{"compound": "MgSe", "space_group": "R3m", "system": "+3% uniaxial strain along [1-100]", "method": "r²SCAN", "static dielectric constant": 7}
{"compound": "CdMg5S5Se", "space_group": "P3m1, no. 156", "method": "PBEsol", "static dielectric constant": 7}